Simulation summary

r2SCAN, with independent particles gives CdZn3Mn4S8 (P-4) (gap: own, wavelength: 193, period: 100, width: 30, height: 150) a refractive index n of the film at 193 nm of 2.16 and a k (film, λ = 193 nm) of 1.16.
r2SCAN, from the Fermi surface predicts that Rb4KBa (P4/mmm) has a ⟨ħω_p⟩ of 2.79 eV.